Calculated properties

Zr substituting for Sr in SrCaGe in P31m (1 in 9) was studied in HSE06, where its calculated energy gap between occupied and unoccupied states equals 0.138 eV, its M_tot per cell equals 2 Bohr magnetons and its largest on-site spin moment equals 0.964 Bohr magnetons.
An In_Se center in plumboselite (Pb₃SeO₅) (1/4 substitution) was studied in DD-r2SCANH, where its calculated energy gap between occupied and unoccupied states equals 1.927 eV, its M_tot per cell equals 1 Bohr magnetons and its largest on-site spin moment equals 0.343 Bohr magnetons.
Al substituting for Mo in beta-MoSi2 in P6222 (1 in 9) was studied in WC, where its calculated energy gap between occupied and unoccupied states equals 0.000 eV.
Nb substituting for Zn in ZnO2 in Pa-3 (1 in 8) was studied in r2SCANh, where its calculated energy gap between occupied and unoccupied states equals 1.533 eV, its M_tot per cell equals 3 Bohr magnetons and its largest on-site spin moment equals 0.783 Bohr magnetons.
A Rbᵢ⁰ center in RbKSe₅ in Cm (calculated in a cell of 28 atoms) was studied in GGA-PBEsol, where its calculated energy gap between occupied and unoccupied states equals 0.000 eV.
A Bᵢ⁰ center in LaPd₃S₄ in Pm3̄n (calculated in a cell of 32 atoms) was studied in HSE06, where its calculated energy gap between occupied and unoccupied states equals 0.000 eV.
Within GGA-PBEsol, an As_P center in Cu₃PSe₄ (copper selenophosphate) in I4̄2m (1/4 substitution) is found to have a calculated energy gap between occupied and unoccupied states of 0.000 eV.
Within MGGAC, a Sb_S center (site 3 of 3) in Ca₆S₅ in C2/m (1/15 substitution) is found to have a calculated energy gap between occupied and unoccupied states of 0.406 eV.
Within HSE06, Cd substituting for Ta in NiTa2O6 in P42/mnm (1 in 8) is found to have a calculated energy gap between occupied and unoccupied states of 0.823 eV, a M_tot per cell of 5 Bohr magnetons and a largest on-site spin moment of 1.732 Bohr magnetons.
Within WC, a Zn_Hg center in stannite-type Cu₂HgSnTe₄ (1/4 substitution) is found to have a calculated energy gap between occupied and unoccupied states of 0.000 eV.
Within DD-r2SCANH, a Sc_V center (4-fold site) in beta-vanadia (1/8 substitution) is found to have a calculated energy gap between occupied and unoccupied states of 1.589 eV, a M_tot per cell of 2 Bohr magnetons and a largest on-site spin moment of 0.631 Bohr magnetons.
Within HSE06, a Mo_Li⁰ center in Li₂MoOF₅ in Cm (calculated in a cell of 27 atoms) is found to have a calculated energy gap between occupied and unoccupied states of 0.189 eV, a M_tot per cell of 6 Bohr magnetons and a largest on-site spin moment of 2.506 Bohr magnetons.
A W_Nb center in Cu₃Nb₂O₈ in P1̄ (1/4 substitution) was studied in HSE06 (remark: not the ground state), where its calculated energy gap between occupied and unoccupied states equals 0.000 eV, its M_tot per cell equals 5 Bohr magnetons and its largest on-site spin moment equals 0.747 Bohr magnetons.
An In_Cd center in CdAl₂SnO₆ in P3̄m1 (1/4 substitution) was studied in LDA, where its calculated energy gap between occupied and unoccupied states equals 0.000 eV.
A Te_As center in In₂Ga₂AsSb₃ in P3m1 (1/4 substitution) was studied in HSEsol, where its calculated energy gap between occupied and unoccupied states equals 0.000 eV.
A neutral Sc-on-Ag antisite (site 2 of 2) in Sc3PdAg3O8 in C2/m (30-atom cell) was studied in HSE06, where its calculated energy gap between occupied and unoccupied states equals 0.299 eV.
A S_O center (2-fold site) in K₂H₆CoP₂O₈ in C2/m (1/16 substitution) was studied in GAM, where its calculated energy gap between occupied and unoccupied states equals 0.392 eV.
Within GGA-PBEsol, a N_P center (site 1 of 2) in Ga₄P₂AsSb in P222₁ (1/8 substitution) is found to have a calculated energy gap between occupied and unoccupied states of 0.000 eV.
Within r²SCAN, an In_Si center (4-fold site) in Co₃Si₇ in Im3̄m (1/28 substitution) is found to have a calculated energy gap between occupied and unoccupied states of 0.000 eV.
A Sn_S center (site 1 of 3) in AgCu₂PS₄ in Pmn2₁ (1/16 substitution) was studied in r2SCAN0, where its calculated energy gap between occupied and unoccupied states equals 1.303 eV.
A Te_As center (site 2 of 2) in Ga₃As₂Sb in P31m (1/12 substitution) was studied in SCAN+rVV10, where its calculated energy gap between occupied and unoccupied states equals 0.000 eV.
An As_S center (next to 1 Th) in Cs₂BaThS₄ in P2/m (with 6.25% arsenic) was studied in r2SCANh, where its calculated energy gap between occupied and unoccupied states equals 1.296 eV, its M_tot per cell equals 1 Bohr magnetons and its largest on-site spin moment equals 0.603 Bohr magnetons.
Within rMS-RPBEl, a P_Se center in Sn₃SeTe₂ in P3̄m1 (1/4 substitution) is found to have a calculated energy gap between occupied and unoccupied states of 0.000 eV.
Within r2SCAN50, a V_La⁰ center in CaLa₂O₄ in Fd3̄m (calculated in a cell of 28 atoms) is found to have a calculated energy gap between occupied and unoccupied states of 3.042 eV, a M_tot per cell of 3 Bohr magnetons and a largest on-site spin moment of 0.879 Bohr magnetons.